| Formula | Space group | System | Functional | Electronic density of states near the Fermi level (within about 0.2 eV) [states/eV per atom] |
|---|---|---|---|---|
| RuCu4 | R-3m | on the lattice of NiCu4 | DFT-PBEsol | 0.629 |
| hafnium carbide | #194 | - | revPBE | 0.230 |